[r²SCAN] amorphous In-Ga-Zn oxide (In:Ga:Zn = 1:2:1), O atom (bonded to 3 Ga; 2.90 Å from the defect) at an O vacancy (charge +2; the missing O was bonded to 2 Ga and 1 Zn; nearest metals Zn at 2.1 Å, Ga at 2.7 Å, Ga at 2.9 Å, Ga at 3.3 Å and Ga at 3.3 Å) (remark: such values missed their lab check; a learned potential made the glass; includes a lasting rearrangement of the glass): quadrupole coupling C_Q of ¹⁷O = 4.50 MHz, field-gradient asymmetry η = 0.71
[r2SCAN+rVV10] Ge-doped m-ZrO2 (P21/c), 6.25 cat% Ge, fully relaxed Zr30Ge2O64 supercell, one special quasi-random structure (remark: not checked against measurements): mean optical permittivity = 4.83
[HSE06 at r2SCAN's lattice] monoclinic HfO2, Si_Hf–N_i center, charge +1, C1 symmetry, local vibrational mode: the highest of 4 (remark: its lab check passed, but had no case like this): harmonic wavenumber = 1085 cm-1
[scalar-relativistic MP2] an isolated pair of neutral Re and Pb atoms, lowest electronic state found, head-on collision, by centre-of-mass energy (remark: not checked against measurements; lacks spin-orbit coupling, which matters here; less sure, as one determinant describes the pair poorly): distance of closest approach (at 30 eV) = 1.591 Å
[PBEsol ΔSCF on r2SCAN+rVV10 geometries] NiAl(110) (clean surface), Al atom (bonded to 2 C and Cl, and to Ni of the surface) of intact adsorbed AlMe2Cl, θ = 1.08 nm⁻² (remark: not checked against measurements): core-level Al 2p3/2 binding-energy shift (relative to Al bonded to 2 C and Cl in gaseous AlMe2Cl, after adding the adsorbate-free surface's work function) = -3.07 eV
[GGA-PBEsol] adsorbate-free Si(001)-(2x1), band of the bend of SiH bonded to three Si (2 modes per cell) at the reacting site after the step Si2H6(g) → Si2H5* + H* (at neighbouring atoms of two dimers in one row (bare Si and bare Ge)), 2.4 nm² per periodic cell (remark: not checked against measurements; the product may have lower forms): infrared intensity (per cell, field normal to the surface) = 0.0 km/mol
[CCSD(T)//ωB97X-D3(BJ)] the gas-phase dissociative ionization e⁻ + SiH3CH2SiH2Me → SiH3CH2SiHCH3 + H⁺ + 2 e⁻, parent molecule: 1,3-disilabutane (remark: not checked against measurements): thermochemical threshold energy at 0 K = 17.54 eV
[transition-state theory on CCSD(T)//PBE0-D3(BJ)] gas-phase reaction GeF4 + NH3 → GeF3(NH2) + HF (remark: not checked against measurements; the barrier from the reactants' complex may be much higher): log10 of the rate per molecule in s⁻¹ under 100 Pa of the co-reactant (200 °C) = -2.2, log10 of the rate per molecule in s⁻¹ under 100 Pa of the co-reactant (300 °C) = -1.2, log10 of the rate per molecule in s⁻¹ under 100 Pa of the co-reactant (400 °C) = -0.6